Within rev-vdW-DF2//r²SCAN+rVV10, the reaction O-Ta(NMe2)4* + NH3 → O-Ta(NH2)(NMe2)3* + HNMe2 (co-reactant's ligand exchange; following O-H* + Ta(NMe2)5 → O-Ta(NMe2)4* + HNMe2; the grafted Ta is bonded to one O of the surface) on α-cristobalite SiO2(101) terminated by 4.9 non-geminal single silanol groups per nm² (1.63 nm² cell) (remark: not checked against measurements) is found to have a pre-reaction adsorption energy, negative when bound of -0.48 eV, a reaction energy with both reactants and products at infinite separation of 0.26 eV, an E(separated products, best site found) − E(separated reactants) of -0.10 eV, a reaction energy from separated reactants to adsorbed products, before desorption of -0.51 eV and a desorption energy of the gaseous product of 0.77 eV.
Within HSE06-D3(BJ)//r²SCAN+rVV10, the etch step SF6(g) → F and SF5, at the surface (SF6 breaking its S-F bond) on zb-ZnS(110), bare (1.22 nm² cell) (remark: not checked against measurements) is found to have a binding energy of the reactant on the surface before reaction (negative if bound) of -0.29 eV and a minimum ΔE_rxn over the sites sampled (separated reactants → product) of 0.94 eV.
The ligand transfer F* + Htfac → tfac* + HF (tfac = trifluoroacetylacetonate), which hands tfac to a top Hf atom (originally bonded to 5 F and 3 O) on F-terminated m-HfO2(-111) (18.3 F nm⁻²) (1.31 nm² cell) was studied in RPBE//r²SCAN+rVV10 (remark: not checked against measurements; the starting site has a lower form; the surface is metastable, as it has a lower form), where its binding energy of the reactant on the surface before reaction (negative if bound) equals 0.53 eV, its energy of the separated products relative to the separated reactants equals 0.97 eV and its reaction energy from the separated reactants to the adsorbed products, before desorption equals 2.36 eV.
Within r²SCAN+rVV10, the reaction N-H* + Al2Me6 → N-Al2Me5* + CH4 (first ligand exchange) on β-Si3N4(0001) surface with 6.0 NH2/nm² and 6.0 NH/nm² (1.50 nm² cell) (remark: not checked against measurements; a bond of the adsorbed molecule has already changed) is found to have a reactant E_ad (negative for exothermic adsorption) of -1.12 eV.
Within HSE06-D3(BJ)//r²SCAN+rVV10 with a ωB97M-V cluster correction, the reaction Si-H* + SiH3(NiPr2) → Si-NiPr2* + SiH4 (ligand's swap with surface hydrogen) on H-terminated Si(100)-(2×1) with one H per dimer atom (1.18 nm² cell) (remark: not checked against measurements) is found to have a reactant E_ad (negative for exothermic adsorption) of -0.55 eV, an E_rxn (non-interacting reactants to non-interacting products) of 0.32 eV, a reaction energy from isolated reactants to adsorbed products (before desorption) of 0.05 eV and a desorption energy of the gas-phase product of 0.26 eV.
Within r²SCAN+rVV10, the etch step (*Ge)2(*GeH)Ge(SH) + HCl(g) → (*Ge)2GeCl(SH) + *GeH2 (HCl breaking the Ge-Ge dimer bond) on Ge(100)-(2×1), with one SH and one H on each dimer, and every SH on the same side of the row (at a site where one Ge atom starts bonded to S at 2.26, Ge at 2.45, Ge at 2.46, Ge at 2.50 Å, 1.28 nm² cell) (remark: not checked against measurements) is found to have a binding energy of the reactant on the surface before reaction (negative if bound) of -0.32 eV and an E(product) − E(separated reactants) of -0.41 eV.
Within HSE06-D3(BJ)//r²SCAN+rVV10, the reaction PH2C(CH3)3(g) → PHC(CH3)3* + H* (dissociative adsorption; PHC(CH3)3 goes to the Ga atom and H to the As atom) at two bonded surface atoms (bare Ga and bare As) on bare GaAs(111)A-(2×2) (1.66 nm² cell) (remark: not checked against measurements) is found to have a pre-reaction adsorption energy, negative when bound of -1.09 eV and an energy of the product relative to the separated reactants of -0.57 eV.
The reaction InMe3 → InMe2* + Me* (dissociative adsorption) on W(110), with half a layer of O in threefold hollows (2×1) (1.13 nm² cell) was studied in RPBE//r²SCAN+rVV10 (remark: not checked against measurements), where its pre-reaction adsorption energy, negative when bound equals 0.44 eV, its energy of the product relative to the separated reactants equals -0.09 eV and its best-site reaction energy, separated reactants to product (best of the sites found) equals -0.52 eV.
The reaction PH2C(CH3)3(g) → PHC(CH3)3* + H* (dissociative adsorption) at two atoms of one trimer (bare As and bare As) on clean InAs(111)B-(2×2) surface (1.92 nm² cell) was studied in r²SCAN+rVV10 (remark: not checked against measurements), where its pre-reaction adsorption energy, negative when bound equals -0.43 eV and its energy of the product relative to the separated reactants equals -0.30 eV.
The etch step (*Ge)2(*GeH)Si(OH) + HF(g) → (*Ge)(*GeH)SiF(OH) + *GeH (HF breaking the Si-Ge back bond) on Si0.5Ge0.5(100) with coadsorbed OH (on every dimer Si) and H (on every dimer Ge) in an alternating-side pattern along the row (at the Si that starts bonded to O at 1.66, Ge at 2.38, Ge at 2.39 and Ge at 2.46 Å, whose 2.38 Å bond breaks, 1.22 nm² cell) was studied in r²SCAN+rVV10 (remark: not checked against measurements; one random arrangement of the alloy), where its initial-state adsorption energy E_ad (negative for binding) equals -0.70 eV, its E(product) − E(separated reactants) equals -0.74 eV and its energy change on forming the product from the separated reactants at the most favourable site identified equals -0.90 eV.
Within HSE06-D3(BJ)//r²SCAN+rVV10, the reaction SiH2(g) + H* → SiH3* (insertion in a surface bond) at a surface Si atom on H-saturated 3C-SiC(001) (2×1) surface (1.52 nm² cell) (remark: not checked against measurements; a structure isn't fully relaxed) is found to have a pre-reaction adsorption energy, negative when bound of -1.21 eV and an energy of the product relative to the separated reactants of -2.80 eV.
The reaction O-H* + Ta(NtBu)(NEt2)3 → O-Ta(NtBu)(NEt2)2* + HNEt2 (first ligand exchange) on hydroxylated ZrO2 (monoclinic) (001), 7.5 bridging OH/nm^2 (1.07 nm² cell) was studied in r²SCAN+rVV10 (remark: not checked against measurements), where its pre-reaction adsorption energy, negative when bound equals -1.66 eV, its reaction energy with both reactants and products at infinite separation equals -0.96 eV, its E(separated products, best site found) − E(separated reactants) equals -2.57 eV, its reaction energy from separated reactants to adsorbed products, before desorption equals -1.87 eV and its desorption energy of the gaseous product equals 0.91 eV.
Within rev-vdW-DF2//r²SCAN+rVV10, the reaction O-H* + WF6 → O-WF5* + HF (first ligand exchange) on a-Al2O3 with 7.2 OH/nm² (1.11 nm² cell) (remark: not checked against measurements; one patch of a glass that a learned potential made; other bonds change too) is found to have a pre-reaction adsorption energy, negative when bound of -1.00 eV, a reaction energy with both reactants and products at infinite separation of -0.64 eV, a reaction energy from separated reactants to adsorbed products, before desorption of -1.21 eV and a desorption energy of the gaseous product of 0.57 eV.